Calculated properties

We ran PET-OMat corrected by r2SCAN on PrLaN2 [P3m1] (temperature: 1200) and found that its mean linear thermal expansion from 300 K to 1200 K in dynamics under a potential corrected by DFT is 2.9 10⁻⁶/K and its size of the mean linear thermal expansion from 300 to 1200 K is 2.9 10⁻⁶/K.
We ran PET-OMat corrected by r2SCAN, by classical dynamics on samarium(III) arsenate [I41/amd] (temperature: 1200) and found that its mean linear thermal expansion from 300 K to 1200 K in dynamics under a potential corrected by DFT is 6.2 10⁻⁶/K.
When zircon-type tantalum orthoborate (temperature: 1200) is calculated with PET-MAD corrected by r2SCAN, by classical dynamics, the mean linear thermal expansion from 300 K to 1200 K in dynamics under a potential corrected by DFT is 6.3 10⁻⁶/K.
When alpha-thorium orthosilicate (temperature: 1200) is calculated with PET-MAD corrected by r2SCAN, by classical dynamics, the mean linear thermal expansion from 300 K to 1200 K in dynamics under a potential corrected by DFT is 4.5 10⁻⁶/K.
When LaReO8S [I-4m2] (temperature: 1200) is calculated with PET-MAD corrected by r2SCAN, the mean linear thermal expansion from 300 K to 1200 K in dynamics under a potential corrected by DFT is 0.3 10⁻⁶/K and the size of the mean linear thermal expansion from 300 to 1200 K is 0.3 10⁻⁶/K.
When PrInN2 [Pna21] (temperature: 1200) is calculated with PET-OMat corrected by PBEsol, the mean linear thermal expansion from 300 K to 1200 K in dynamics under a potential corrected by DFT is 6.9 10⁻⁶/K, the largest less least expansion among the cell's axes, from 300 K to 1200 K, in dynamics under a potential corrected by DFT is 7.2 10⁻⁶/K and the size of the mean linear thermal expansion from 300 to 1200 K is 6.9 10⁻⁶/K.
When Nb5Ba2O9 [P4/mmm] (temperature: 1200) is calculated with PET-MAD corrected by r2SCAN, the mean linear thermal expansion from 300 K to 1200 K in dynamics under a potential corrected by DFT is 9.8 10⁻⁶/K, the largest less least expansion among the cell's axes, from 300 K to 1200 K, in dynamics under a potential corrected by DFT is 0.5 10⁻⁶/K and the size of the mean linear thermal expansion from 300 to 1200 K is 9.8 10⁻⁶/K.
When ArSi3O6 [R-3m] (temperature: 1200) is calculated with PET-MAD corrected by r2SCAN, the mean linear thermal expansion from 300 K to 1200 K in dynamics under a potential corrected by DFT is -1.5 10⁻⁶/K, the largest less least expansion among the cell's axes, from 300 K to 1200 K, in dynamics under a potential corrected by DFT is 1.4 10⁻⁶/K and the size of the mean linear thermal expansion from 300 to 1200 K is 1.5 10⁻⁶/K.
We ran PET-MAD corrected by r2SCAN on dithorium oxide phosphate [C2/m] (temperature: 1200) and found that its mean linear thermal expansion from 300 K to 1200 K in dynamics under a potential corrected by DFT is -2.1 10⁻⁶/K, its largest less least expansion among the cell's axes, from 300 K to 1200 K, in dynamics under a potential corrected by DFT is 18.2 10⁻⁶/K and its size of the mean linear thermal expansion from 300 to 1200 K is 2.1 10⁻⁶/K.
When Ta2O5 [C2/m] (temperature: 1200) is calculated with PET-MAD corrected by r2SCAN, the mean linear thermal expansion from 300 K to 1200 K in dynamics under a potential corrected by DFT is 2.1 10⁻⁶/K, the largest less least expansion among the cell's axes, from 300 K to 1200 K, in dynamics under a potential corrected by DFT is 7.7 10⁻⁶/K and the size of the mean linear thermal expansion from 300 to 1200 K is 2.1 10⁻⁶/K.
We ran PET-MAD corrected by r2SCAN on GaNbO4 [C2/m] and found that its mean linear thermal expansion from 300 K to 1200 K in dynamics under a potential corrected by DFT is 6.8 10⁻⁶/K, its size of the mean linear thermal expansion from 300 to 1200 K is 6.8 10⁻⁶/K and its largest less least expansion among the cell's axes, from 300 K to 1200 K, in dynamics under a potential corrected by DFT is 9.2 10⁻⁶/K.
We ran PET-MAD corrected by r2SCAN, by classical dynamics on tetragonal lanthanum orthovanadate [I41/amd] (temperature: 1200) and found that its mean linear thermal expansion from 300 K to 1200 K in dynamics under a potential corrected by DFT is 5.6 10⁻⁶/K.
We ran PET-MAD corrected by r2SCAN on Ba3Hf2Ta2O12 [P-4m2] (temperature: 1200) and found that its mean linear thermal expansion from 300 K to 1200 K in dynamics under a potential corrected by DFT is 7.8 10⁻⁶/K, its largest less least expansion among the cell's axes, from 300 K to 1200 K, in dynamics under a potential corrected by DFT is 1.4 10⁻⁶/K and its size of the mean linear thermal expansion from 300 to 1200 K is 7.8 10⁻⁶/K.
We ran PET-OMat corrected by r2SCAN on terbium borate [R-3c] (temperature: 1200) and found that its mean linear thermal expansion from 300 K to 1200 K in dynamics under a potential corrected by DFT is 11.8 10⁻⁶/K and its size of the mean linear thermal expansion from 300 to 1200 K is 11.8 10⁻⁶/K.
When dolomite-type SrSnB2O6 (temperature: 1200) is calculated with PET-MAD corrected by r2SCAN, the mean linear thermal expansion from 300 K to 1200 K in dynamics under a potential corrected by DFT is 8.2 10⁻⁶/K, the largest less least expansion among the cell's axes, from 300 K to 1200 K, in dynamics under a potential corrected by DFT is 3.2 10⁻⁶/K and the size of the mean linear thermal expansion from 300 to 1200 K is 8.2 10⁻⁶/K.
We ran PET-OMat corrected by r2SCAN, by classical dynamics on Ba3Er4O9 [R32] and found that its mean linear thermal expansion from 300 K to 1200 K in dynamics under a potential corrected by DFT is 11.1 10⁻⁶/K.
We ran PET-OMat corrected by r2SCAN, by classical dynamics on M′-samarium orthotantalate (temperature: 1200) and found that its mean linear thermal expansion from 300 K to 1200 K in dynamics under a potential corrected by DFT is 9.8 10⁻⁶/K.